hafnium impurity at the CSL Σ5 (310)[001] symmetric tilt boundary in fcc copper, substituting for Cu 3.3 Å from the boundary plane, one solute atom per 0.81 nm²
functional: r²SCAN
remark: this method missed its lab check
segregation energy from a substitutional site in bulk Cu (negative if bound): 0.00 eV